Simulation summary

compound	space group	case	theory	remark	result
monoclinic CaAl2O4	P2_1/m	-	DFT (r2SCAN)	-	thermal-expansion term (dE_g/dT)_TE at 300 K -0.07 meV/K; lattice expansion contribution to the zero-point renormalization of the band gap -19 meV; thermal expansion (TE) correction to the static-lattice bandgap at 300 K -30 meV
La5P4S	Immm	-	DFT (r2SCAN)	-	intraband plasma frequency Ωp 3.0 eV; rms Fermi velocity √⟨v_F²⟩ 0.65 ×10⁶ m/s; Allen–Dynes logarithmically averaged phonon energy 20 meV; Allen–Dynes root-mean-square phonon frequency ω2 23 meV; EPC constant λ × second moment of the phonon energy ⟨ω²⟩ 93 meV²; median phonon energy weighted by α²F(ω)/ω 26 meV
antiperovskite Sr3BiN	-	holes in the valence band	r2SCAN+SOC	The undoped crystal's own electrons and holes change the coefficient by 10 μV/K or more up to 10¹⁸ per cm³ at 600 K and up to 10¹⁹ at 900 K, and the second set's often at heavier doping and lower temperature too. Those values hang on the gap, and on giving electrons and holes the same relaxation time. r2SCAN usually makes a gap too narrow. HSE06 gives these bands a gap of 0.58 eV	thermoelectric power at 600 K and a carrier density of 1e+18 cm⁻³ 282 uV/K; thermoelectric power at 600 K and a carrier density of 1e+19 cm⁻³ 240 uV/K; thermoelectric power at 600 K and a carrier density of 1e+20 cm⁻³ 100 uV/K
monoclinic Ba2Bi2O5	P2_1/c	-	DFT (r2SCAN)	-	specific isochoric heat capacity cv at T = 298 K 0.255 J g⁻¹ K⁻¹
monoclinic KClO3	-	-	DFT (r2SCAN)	-	upper limit of the phonon spectrum 1044 cm⁻¹; ωLO,max at Γ 1044 cm⁻¹; average phonon frequency ⟨ω⟩ 365 cm⁻¹; Debye characteristic temperature from the first moment of the phonon spectrum 701 K; widest gap in the phonon density of states 322 cm⁻¹; E_ZPE 67.9 meV atom⁻¹
NbIrSn	F-43m	-	r2SCAN+SOC	The undoped crystal's own electrons and holes change the coefficient by 10 μV/K or more up to 10¹⁸ per cm³ at 600 K and up to 10¹⁹ at 900 K, and the second set's often at heavier doping and lower temperature too. Those values, of which some even have their sign reversed, hang on the gap, and on giving electrons and holes the same relaxation time. HSE06 gives these bands a gap of 1.24 eV	Seebeck coefficient S (undoped, DOS scattering, 600 K) -686 uV/K; Seebeck coefficient S (undoped, DOS scattering, 900 K) -464 uV/K
orthorhombic Ba4RhSbO8	Cmmm	temp. 300 K	DFT (r2SCAN)	-	lattice thermal conductivity 3.8 W/(m·K); κL (isotopically pure) 3.8 W/(m·K); lattice contribution to the thermal conductivity with 100 nm grains 2.7 W/(m·K); lattice thermal diffusivity 1.7 mm²/s; volumetric heat capacity at constant volume 2.22 MJ/(m³ K); heat-capacity-weighted anharmonic linewidth (% of frequency) 3.4
orthorhombic Ti3Se	Cmcm	-	DFT (r2SCAN)	-	ħω_ph at 50% of cumulative ρ(77 K) 16 meV